Crystal; Symmetry; System; Theory; Remark; Result
m-zirconium dioxide; -; substitutional Sn impurity at the Zr site, charge +1, spin 1/2, about C1 symmetry, nucleus: Zr with 7 O at 2.04 to 2.25 Å, 2.22 Å from the atom with the most spin; DFT-HSE06; the isotropic part lacks core polarization; ⁹¹Zr anisotropic hyperfine coupling constant b (A∥ = a + 2b) 0.49 MHz
wurtzite AlN with Mg on 8.33% of the cation sites and Ti on 8.33% of the cation sites; -; (0001) film at +3% biaxial strain, one quasi-random Al40Mg4Ti4N48 cell, single domain; r2SCAN+rVV10; not checked against measurements; "piezoelectric modulus e33 2.69 C/m²; piezoelectric modulus e31 -0.45 C/m²; piezoelectric modulus e15 -0.08 C/m²; e31,f piezoelectric coefficient of a substrate-clamped film -1.85 C/m²"
gas-phase reaction Hf(vinyl)4 → HfH(vinyl)3 + C2H2; -; -; ωB97M-V; "not checked against measurements; the saddle lies below the separated products"; "one-step enthalpic barrier at 298 K 169.5 kJ/mol; ΔG‡ (298 K, 1 bar), one step 174 kJ/mol; ΔG‡ (500 K, 1 bar), one step 174 kJ/mol; ΔG‡ (700 K, 1 bar), one step 174 kJ/mol; one-step activation entropy at 298 K and 1 bar -13 J/(mol K)"
Si2N2O on (001) silicon; -; Si dangling bond (backed by three Si, a centre of the Pb family) near the interface, 0.8 Å into the Si from interface 1, total charge 0, reaction: Si• + H2 → Si-H + H; DFT-r2SCAN; "one path at one site in one model; the released atom ends up bonded, not free; an end point may not be fully relaxed; the products have a lower arrangement; the same calculation in HSE06 missed its lab check"; final-state energy, EFS, with the bare neutral dangling bond and H2 in the gas phase as the energy zero 0.63 eV
formation of CH3C(C)CH* and CH3CC* from CH3C(C)CHC(C)CH3* on ruthenium (0001) precovered with CN at an areal density of 2.0 × 10¹⁴ cm⁻²; -; slab cell with a surface area of 1.02 nm²; RPBE//rev-vdW-DF2; not checked against measurements; energy of reaction with all species adsorbed separately 0.41 eV
Zn-substituted polar orthorhombic Hf0.5Zr0.5O2 with Zn on 9.38% of cation sites and 4.69% of the O sites vacant to compensate it; -; relaxed lattice parameters and positions (zero stress), one Zr15Hf14Zn3O61 SQS, no configurational averaging; r2SCAN+rVV10; -; "effective coordination number of oxygen 3.4; average first-shell bond length of O 2.124 angstrom"
gaseous WF4; -; name: tungsten tetrafluoride; ωB97X-D3(BJ); -; "ZPE 0.239 eV; lowest harmonic vibrational frequency 97 1/cm; highest normal-mode frequency (harmonic) 756 1/cm"
Ti-doped polar orthorhombic ZrO2 (Pca2₁) with Ti on 6.25% of cation sites; -; (001) epitaxial film, -3% biaxial strain, alloy modeled by one Zr30Ti2O64 SQS; r2SCAN+rVV10; not checked against measurements; "unit-cell dimension a 5.106 angstrom; b lattice parameter 4.889 angstrom; lattice constant c 5.169 angstrom"
Mo(110) (clean surface); -; reaction MoCp2H2 → MoH(C5H5)2* + H* (MoCp2H2 = bis(cyclopentadienyl)dihydridomolybdenum), A = 1.12 nm², P = 10 Pa; transition-state theory on optB88-vdW//r2SCAN+rVV10; "r2SCAN+rVV10 missed its lab check on sticking probabilities; a lower path may exist; the adsorbed molecule has a nearly broken bond; the saddle may be that of another motion"; "Arrhenius activation energy at 250 °C, relative to the adsorbed state 0.27 eV; lg(k/s⁻¹) for the reaction starting from the adsorbed state, 250 °C 10.3"
bare TiN(100); -; "(benzene)(1,3-cyclohexadiene)ruthenium adsorbed on a full inhibitor layer of butanethiol (bound by BuSH → C4H9S* + ½ H2; 5.6 per nm²), less one molecule per cell,, 1.78 nm² cell"; transition-state theory on r2SCAN+rVV10; "not checked against measurements; the reference layer relaxed to a lower form; with estimated vibrations"; common logarithm of k_des in s⁻¹ for the molecularly adsorbed species leaving intact at 150 °C 11.9
anatase (TiO2)_8 containing 1 substitutional Si at Ti positions; -; (101) film at -2% biaxial strain, space group Cm, the ideal anatase cell's axes; r2SCAN+rVV10; "not checked against measurements; includes local shifts around the defects"; "site-averaged Ti polar displacement δa 0.004 angstrom; average b-axis polar displacement of titanium atoms 0.000 angstrom; average polar shift of Ti in the c direction 0.010 angstrom; ionic polarisation (point-charge model, formal valences) 1.7 μC/cm²"
the reaction Ru(acac)* → Ru* + acac* on Al-terminated RuAl(100); -; acac: acetylacetonate; rev-vdW-DF2; this method puts whole depositions too far uphill; energy of reaction with all species adsorbed separately 0.35 eV
NbAs (niobium arsenide); I4_1md; suspended 1.02 nm diameter [100]-oriented nanowire, 16-atom Nb8As8 repeat unit; PBEsol on rescaled r2SCAN geometries; "not checked against measurements; partly reconstructed from the ideal cut"; "energy per atom relative to the bulk crystal at 0 K 0.901 eV atom⁻¹; effective surface energy γ_eff at 0 K (excess energy per nominal area) 2.11 J/m²"
amorphous SiO2 with 4.1×10¹⁴ OH/cm²; -; "reaction [C5H15N2Si]* + Ru(tmm)(CO)3 → [C5H15N2Si]Ru(tmm)(CO)2* + CO (Ru(tmm)(CO)3 = tricarbonyl(trimethylenemethane)ruthenium) at a full inhibitor layer of tris(dimethylamino)(methyl)silane (bound by SiMe(NMe2)3 + H* → SiC5H15N2* + C2H7N; 1.4 per nm²), in-plane cell area 1.45 nm²"; HSE06-D3(BJ)//r2SCAN+rVV10; "not checked against measurements; an unconfirmed saddle; one patch of a glass that a learned potential made; the slab has a lower form"; "ΔE‡ relative to the separated reactants 1.48 eV; Ea from the adsorbed state 2.18 eV"
amorphous Ga2O3; -; "Ga atom (bonded to 4 O; 3.73 Å from the defect) at an O vacancy (charge 0; the missing O was bonded to 3 Ga; nearest metals Ga at 1.3 Å, Ga at 1.7 Å, Ga at 3.0 Å, Ga at 3.2 Å and Ga at 3.3 Å)"; HSE06 on r2SCAN geometries; "such values missed their lab check; a learned potential made the glass; includes a lasting rearrangement of the glass"; ⁷¹Ga quadrupole coupling constant (C_Q) -13.7 MHz
substitutional Na on the Ta site in amorphous Ta50N32O18; -; arithmetic mean over sites; PBEsol on r2SCAN geometries; "not checked against measurements; a learned potential made the glass; some hops don't start from their lowest state; sites were chosen for an easy hop of the host's atom"; binding energy to a neighboring Ta vacancy (positive = attractive) 0.14 eV